First-principles data

- Rh8Nb(110) surface [I4/mmm, No. 139], 11.4 Å thick film: r2SCAN+SOC γ_surf 2.45 J/m^2
- NiHf2(101) surface [I4/mcm, No. 140], 10.0 Å thick film: HSE06 (remark: doubtful: it includes the strain energy of another functional's geometry) γ_surf 1.98 J/m^2
- Co5Pt3Ni6 [P3m1]: r2SCAN a 2.592 Å, unit cell dimension c 28.79 Å
- In2AsBi [I-42d, No. 122], point defect Cd_In, 1 out of 16: HSE06 (remark: doubtful) net spin magnetization integrated over the cell 1 Bohr magnetons
- Cd3Zn3S2Se4 [Pm]: AK13 calculated largest eigenvalue gap in the neighborhood of the Fermi level 2.206 eV, calculated gap between the highest occupied and lowest unoccupied levels 2.206 eV
- GaAu(110) surface [Pnma, No. 62], 7.8 Å thick film: LDA (remark: doubtful: it includes the strain energy of another functional's geometry) γ_surf 1.15 J/m^2
- IrAl7Pd8 [P1, No. 1], small pair separation: r2SCAN (remark: doubtful: the average over energy may be far from the value at the Fermi level itself, and can even change the other way) density of states within about 0.4 eV of the Fermi energy 0.344 states/eV per atom
- AlPt4La2Ge3 [P-4m2, No. 115], point defect V_Pt[0] (site 3 of 3), 30-atom supercell: r2SCAN density of states within about 0.4 eV of the Fermi energy 0.533 states/eV per atom
- Zn2Sn3MgO6 [Pmm2, No. 25], point defect Mg_i[0], 24-atom supercell: HSE06+D3 largest displacement of a host atom 3.502 Å
- YSc5S6 [C2/m]: r2SCAN a 6.452 Å, b-axis length 11.17 Å, unit cell dimension c 6.452 Å, calculated density 3.835 g/cm3, mean nearest-neighbor separation 2.600 Å, angle between the a and c axes of the conventional cell 109.5 deg
- Co2B [I4/mcm, No. 140], vanadium atom occupying a Co lattice site, 25% V-doped: HSE06 density of states within about 0.4 eV of the Fermi energy 0.291 states/eV per atom, near-EF spin polarization 11.72 %, net spin magnetization integrated over the cell 4.947 Bohr magnetons, maximum atom-resolved spin moment 1.777 Bohr magnetons
- ordered In0.6Ga0.4As0.2Sb0.8 [P1, No. 1], point defect Mg_In (next to 1 As and 3 Sb), 1 out of 9: r2SCAN+rVV10 calculated gap between the highest occupied and lowest unoccupied levels 0.000 eV
- NaSmTe2 [R-3m], (11-20) surface, 4.5 Å film: HISS maximum atom-resolved spin moment 5.106 Bohr magnetons
- BaScP2O8 [P-3m1], neutral Ba interstitial, 36-atom cell: PBEsol density of states within about 0.4 eV of the Fermi energy 0.497 states/eV per atom
- Zn2Au4YMg, slab model of the (11-20) surface, ca. 9 Å thick, outermost gold exchanged for cadmium: HISS density of states within about 0.2 eV of the Fermi energy 0.319 states/eV per atom
- PtS [P42/mmc, No. 131], point defect Nb_Pt, 1 out of 16: RS-DDH (remark: doubtful: the moment doesn't fit the electron count, so bands are partly filled on this k-mesh) calculated largest eigenvalue gap in the neighborhood of the Fermi level 0.249 eV, calculated gap between the highest occupied and lowest unoccupied levels 0.000 eV, net spin magnetization integrated over the cell 1.997 Bohr magnetons, maximum atom-resolved spin moment 1.163 Bohr magnetons [lab value: undoped PtS (P42/mmc): band gap 0.64 eV (thermal gap)]
- CsBr(10-10) surface [P63/mmc, No. 194], 12.9 Å thick film: WC (remark: doubtful: it includes the strain energy of another functional's geometry) γ_surf 0.14 J/m^2
- SrTaF7 [P21/m], (010) surface, 3.6 Å film: HSE12s calculated lowest direct band-gap energy E_dir 8.714 eV
- Ni8Mo(100) surface [I4/mmm, No. 139], 11.2 Å thick film: EAM (force field) γ_surf 1.95 J/m^2
- BiPbO2F [P21/m, No. 11], point defect In_Pb, 1 out of 6: optPBE-vdW (remark: doubtful: it includes the strain energy of another functional's geometry) substitution energy E_sub 0.69 eV
- IrNi2Zn4 [I4/mmm], Mn substituting for Ir, 1 in 4: r2SCAN substitution energy E_sub 1.27 eV
- VMg5O6 [C2/m, No. 12], point defect F_O (site 2 of 2), 1 out of 18: PBEsol net spin magnetization integrated over the cell 9.926 Bohr magnetons, maximum atom-resolved spin moment 2.525 Bohr magnetons
- ordered In0.5Al0.5Se(001) surface [C2/c, No. 15], 17.2 Å thick film: HSE06 γ_surf 0.40 J/m^2
- In3Ir2Ti3(10-10) surface [P-62m, No. 189], 19.0 Å thick film: BEEF-vdW vacuum work function 4.29 eV
- Sn3ZrSe8 [P2/m, No. 10], point defect As_Se (site 1 of 3), 1 out of 16: r2SCAN+rVV10 calculated gap between the highest occupied and lowest unoccupied levels 0.000 eV
- Ti3Al [Pmmn], (100) surface, 9.2 Å film: r2SCAN+rVV10 vacuum work function 4.52 eV
- Al7P6As [R3m, No. 160], point defect V_Al[0] (site 6 of 7), 56-atom supercell: r2SCAN+rVV10 (remark: doubtful: the moment doesn't fit the electron count, so bands are partly filled on this k-mesh) net spin magnetization integrated over the cell 1.222 Bohr magnetons, maximum atom-resolved spin moment 0.387 Bohr magnetons
- Ni3Pt3Fe2 [Pmmm, No. 47], point defect B_i[0], 32-atom supercell: optPBE-vdW density of states within about 0.4 eV of the Fermi energy 0.977 states/eV per atom, near-EF spin polarization -50.75 %, net spin magnetization integrated over the cell 35.5 Bohr magnetons, maximum atom-resolved spin moment 3.034 Bohr magnetons
- FeV11(001) surface [Immm, No. 71], 12.4 Å thick film: HISS calculated band-gap energy 0.00 eV
- CuRhTi [I4mm, No. 107], point defect V_Ti[0], 27-atom supercell: HISS density of states within about 0.4 eV of the Fermi energy 0.298 states/eV per atom
- Cu2RhTa [I-4m2, No. 119], point defect Rh_Ta[0], 36-atom supercell: PBEsol density of states within about 0.4 eV of the Fermi energy 0.537 states/eV per atom
- Pt9Hf2Sb [P4/mmm, No. 123]: HSE06 density of states within about 0.4 eV of the Fermi energy 0.264 states/eV per atom